crystal & space group & system & theory & remark & result \\
\hline
tetragonal Zr$_{2}$VW$_{3}$ & P4/mmm & - & PBEsol+DMFT & - & largest lasting moment of a d shell in the paramagnet 0.213 μB; largest instantaneous moment of a d shell 1.781 μB; mass enhancement of the quasiparticles 1.046 \\
tetragonal Fe$_{2}$NiPd & P4/nmm & - & DFT-LDA & - & magnetic moment 1.52 μB per atom \\
In2GeS & Pmn21 & at 1.5 GPa & r2SCAN meta-GGA & - & longest distance from S to its first shell of neighbours 2.673 Å; change in volume -2.933 % \\
TiW2MoCo8 & P3m1 & - & DFT (PBEsol) & - & density of states within about 0.4 eV of the Fermi level 1.497 states/eV per atom; spin polarisation near the Fermi level -2.54 %; largest spin moment on one atom 0.240 μB \\
rhombohedral NaBiCl$_{6}$ & R-3m & - & DFT (PBEsol) & - & electron effective mass 0.41 electron masses \\
orthorhombic W$_{2}$Ru$_{5}$Co & Amm2 & - & HSE12 & - & density of states within about 0.2 eV of the Fermi level 0.470 states/eV per atom \\
tetragonal MgSc$_{2}$Ge$_{2}$ & P4/mbm & shear strain of +2.25% between the [001] and [110] directions & r2SCAN meta-GGA & - & mean distance to the nearest neighbour 2.648 Å; shortest distance from Mg to its first shell of neighbours 2.752 Å; longest distance from Mg to its first shell of neighbours 2.752 Å \\
monoclinic SnGeSe$_{2}$ & P2$_{1}$/m & - & MACE-MPA-0 (machine-learned potential) & doubtful: it includes the strain energy of another functional's geometry & energy relative to the P21/c order 5.150 meV/atom \\
monoclinic C$_{3}$H$_{6}$MoN$_{2}$O$_{6}$ & P2$_{1}$/m & - & rVV10 & - & calculated band gap 2.51 eV \\
tetragonal Ti$_{3}$Fe$_{2}$Ag & P4/mmm & - & EAM (force field) & - & bulk modulus 123 GPa \\
hexagonal BaAu$_{2}$ & P6/mmm & - & DFT (PBEsol) & doubtful & mean distance to the nearest neighbour 2.985 Å; mean distance from the Au site to its 3 nearest neighbours 2.755 Å \\
monoclinic ThSnSe$_{3}$ & P2$_{1}$/m & - & MACE-MPA-0 (machine-learned potential) & without LO-TO splitting & highest zone-center phonon 176 cm⁻¹ \\